Calculated properties

InGaPAs [P3m1] was studied in DFT-PBE (remark: doubtful), where its elastic stiffness c44 equals 27.42 GPa, its Poisson's ratio from the Hill-averaged bulk and shear moduli equals 0.282, its longitudinal sound speed in the polycrystalline material equals 4.492 km s⁻¹, its isotropic aggregate VS equals 2.475 km s⁻¹ and its Debye temperature from elastic constants equals 280.5 K.
ordered ScTa0.5Nb0.5N2 [P-6m2] was studied in DFT-PBE (remark: doubtful), where its elastic stiffness c44 equals 184.9 GPa, its Poisson's ratio from the Hill-averaged bulk and shear moduli equals 0.211, its longitudinal sound speed in the polycrystalline material equals 8.090 km s⁻¹, its isotropic aggregate VS equals 4.899 km s⁻¹ and its Debye temperature from elastic constants equals 727.1 K.
Au2CuSn3 [P-3m1] was studied in SevenNet-0 (machine-learned potential), where its elastic stiffness c44 equals 16.38 GPa and its Poisson's ratio from the Hill-averaged bulk and shear moduli equals 0.422.
Li4TaBiNb2O12 [R3] was studied in SevenNet-0 (machine-learned potential), where its elastic stiffness c44 equals 58.38 GPa, its Γ-point frequency of the computational cell's topmost phonon branch equals 835.5 cm^-1, its Poisson's ratio from the Hill-averaged bulk and shear moduli equals 0.252, its longitudinal sound speed in the polycrystalline material equals 5.391 km s⁻¹, its isotropic aggregate VS equals 3.104 km s⁻¹ and its Debye temperature from elastic constants equals 457.7 K.
Within SevenNet-l3i5 (machine-learned potential), FePd (iron palladium) [R-3m] is found to have an elastic stiffness c44 of 39.58 GPa.
ordered Ta0.75Nb0.25SiC2 [P3m1] was studied in PET-MAD-S 1.6 (machine-learned potential), where its elastic stiffness c44 equals 86.38 GPa and its Poisson's ratio from the Hill-averaged bulk and shear moduli equals 0.273.
corundum-type In2O3 [R-3c] was studied in DFT (LDA), where its elastic stiffness c44 equals 62.67 GPa, its Poisson's ratio from the Hill-averaged bulk and shear moduli equals 0.336, its longitudinal sound speed in the polycrystalline material equals 5.971 km s⁻¹, its isotropic aggregate VS equals 2.968 km s⁻¹ and its Debye temperature from elastic constants equals 426.1 K.
ordered BaHf0.5Zr0.5O3 [P4/mmm] was studied in r2SCAN+D3(BJ)-ATM, where its elastic stiffness c44 equals 95.58 GPa.